With PET-OMat-S (machine-learned potential), we obtain for NiPd5C2 (space group C2) a formation energy of 0.15 eV/atom.
Calculations on MnNb2S6 (space group C2/m) with rVV10 (remark: not the ground state) yield a formation energy of -0.97 eV/atom.